Simulation summary

Calculations on Cu$_{4}$GeS$_{8}$SiZn$_{2}$ [Pm] with r2SCAN+rVV10 yield a formation energy from the elements of -0.68 eV per atom.
With r2SCAN, we obtain for Sc3Hf2ZrIr6 [C2/m] a formation energy from the elements of -1.05 eV per atom.
With PBEsol, we obtain for Au$_{3}$Ir [Pm-3m] a formation energy from the elements of 0.36 eV per atom.
Calculations on AgPd$_{3}$Ta$_{6}$ [Amm2] with PET-OMAD-S (machine-learned potential) yield a formation energy from the elements of -0.20 eV per atom.
With rVV10, we obtain for Br$_{2}$INbO [C2] a formation energy from the elements of -1.61 eV per atom.
Calculations on N$_{5}$Nb$_{3}$Ta$_{2}$ [P-6m2] with PBEsol yield a formation energy from the elements of -1.33 eV per atom.
With r2SCAN, we obtain for Li$_{2}$Pd$_{3}$Zn [P4/mmm] a formation energy from the elements of -0.50 eV per atom.
With HSE06, we obtain for HfS$_{4}$Sc$_{2}$ [Cmmm] a formation energy from the elements of -1.99 eV per atom.
With PET-MAD-S 1.6 (machine-learned potential), we obtain for IrNbTa$_{2}$ [Fm-3m] a formation energy from the elements of -0.37 eV per atom.
Calculations on CdGa$_{2}$Se$_{2}$Te$_{2}$ [C2] with PET-OMAD-S (machine-learned potential) yield a formation energy from the elements of -0.45 eV per atom.
With PBEsol, we obtain for VTaO5 [C2/c] a formation energy from the elements of -2.63 eV per atom.
With LDA, we obtain for Au$_{2}$Ti$_{5}$W [P-4m2] a formation energy from the elements of -0.36 eV per atom.
Calculations on Cr$_{4}$MoSc [F-43m] with RPA@r2SCAN yield a formation energy from the elements of 0.03 eV per atom.
Calculations on Al5Sb3As2 [Cm] with MACE-MPA-0 (machine-learned potential) yield a formation energy from the elements of -0.27 eV per atom.
Calculations on Ag$_{2}$BeHfSeTe$_{3}$ [P1] with PBEsol yield a formation energy from the elements of -0.32 eV per atom.
With HSE06, we obtain for CHf$_{3}$N$_{3}$Zr [Pm-3m] a formation energy from the elements of -1.67 eV per atom.